First-principles data

With GGA-PBEsol, we obtain for Sc2ZnSnN4 (space group Pm) (remark: without LO-TO splitting) a top optical phonon of 658 cm⁻¹.

With PET-OMat-S (machine-learned potential), we obtain for Ta4CN (space group C2/m) a lowest optical phonon at the zone centre (negative if imaginary) of 91.46 cm⁻¹.

With TASK, we obtain for BaCa8As6 (space group R-3) a calculated band gap of 2.43 eV.

Calculations on VZrPtS6 (space group P3m1) (using the HfZrPtS6 cell parameters) with HSEsol yield a net moment of 0.11 μB per atom.

With DFT-LDA, we obtain for D022 MoNi3 (remark: doubtful: it includes the strain energy of another functional's geometry) an energy of formation of -0.11 eV per atom.

With HSE, we obtain for Sr2WCO6 (space group P-1) (remark: without LO-TO splitting) a top optical phonon of 824 cm⁻¹.

With SOGGA, we obtain for Hf4RuCo (space group I422) an energy of formation of -0.34 eV per atom.

Calculations on ZnZrO3 (space group R-3) with r²SCAN (remark: doubtful) yield a hole mass (harmonic mean over directions) of 1.695 m_e.

With HSE, we obtain for orthorhombic InS a calculated band gap of 1.61 eV. In the lab, InS (Pnnm) shows a band gap of 2.07 eV (β, orthorhombic, indirect).

Calculations on In4Al4NAs7 (space group R3m) (at p = 1 GPa) with r²SCAN yield a calculated band gap of 0.00 eV.

Calculations on CdSnSe (space group P3m1) with HISS yield a lowest optical phonon at the zone centre (negative if imaginary) of 47.13 cm⁻¹.

With DFT-LDA, we obtain for V4Se3S5 (space group Cm) (remark: doubtful) a volume of 17.1 Å³ per atom.

With SCAN, we obtain for HfTi3C2N2 (space group P4/mmm) a density of states within about 0.2 eV of the Fermi level of 0.301 states/eV per atom.

With r²SCAN, we obtain for BaPtZnIn (space group R3m) (+1.5% uniaxial deformation along [0001]) (remark: without LO-TO splitting) a top optical phonon of 185 cm⁻¹.

With Stillinger-Weber (force field), we obtain for CdHgSeTe (space group R3m) (+1% (0001) biaxial strain) a volume of 31.2 Å³ per atom.

With EAM (force field), we obtain for CuAuAg4 (space group C2/m) a volume of 16.2 Å³ per atom.

Calculations on Mg2Zn3CdS2Se4 (space group P1) (-3% (100) biaxial strain) with PET-OMat-S (machine-learned potential) yield a lowest optical phonon at the zone centre (negative if imaginary) of 48.89 cm⁻¹.

With HISS, we obtain for Zr3Sc3Ru2Pd4 (space group I4/mmm) a density of states within about 0.4 eV of the Fermi level of 0.449 states/eV per atom.

With HSE, we obtain for Sn2As2Te5 (space group P-3m1) ((0001) plane strained biaxially by +2%, remaining dimensions unchanged) a calculated band gap of 0.32 eV.

Calculations on BaTiMnBi2O (space group Pmmm) with GGA-PBEsol (remark: doubtful: it relaxed to a cell whose proportions differ from the given one's by over 8%) yield a calculated band gap of 0.00 eV.

With PET-MAD-S 1.6 (machine-learned potential), we obtain for Pd3Cd (space group Pm-3m) a volume of 15.8 Å³ per atom.

Calculations on Ti5Al2 (space group C2/m) (at 3 GPa) with HSE (remark: without LO-TO splitting) yield a top optical phonon of 339 cm⁻¹.

Calculations on Zr2TaCN (space group C2) (on the lattice of Zr2VCN) with r2SCAN+SOC yield a density of states within about 0.2 eV of the Fermi level of 0.311 states/eV per atom.

With evGW0@r2SCAN, we obtain for Cs4HgP2 (space group R-3m) a calculated smallest direct gap of 1.914 eV.

With HSE12s, we obtain for Ta2Pd (space group P4/nmm) (at p = 2 GPa) a density of states within about 0.2 eV of the Fermi level of 0.670 states/eV per atom.

Calculations on IrPdGe4 (space group P4/mmm) with r²SCAN yield a density of states within about 0.2 eV of the Fermi level of 0.285 states/eV per atom.

With BEEF-vdW, we obtain for InSnS3 (space group P-31m) a calculated band gap of 0.47 eV.

Calculations on Sr2LaSi6 (space group P6/mmm) with PET-OMat-S (machine-learned potential) yield a shear modulus (Hill average) of 11.99 GPa, a Young's modulus (Hill average) of 33.42 GPa, an elastic constant C11 of 69.00 GPa, an elastic constant C12 of 66.98 GPa, an elastic constant C13 of 30.85 GPa and an elastic constant C33 of 80.19 GPa.

Calculations on RhAlBr6 (space group C2) with rVV10 yield a volume of 27.0 Å³ per atom.

With r²SCAN, we obtain for ScAl4Sb5 (space group I-4) (remark: without LO-TO splitting) a top optical phonon of 303 cm⁻¹.

With HSE, we obtain for Pd3Pt3Ag2 (space group P2/m) a volume of 15.5 Å³ per atom.

With r²SCAN, we obtain for Zr3RhSi3Ge2 (space group P-62m) (using the Zr3RhGa3Ge2 cell parameters) a mean distance to the nearest neighbour of 2.638 Å and a mean distance from the Si site to its 12 nearest neighbours of 2.896 Å.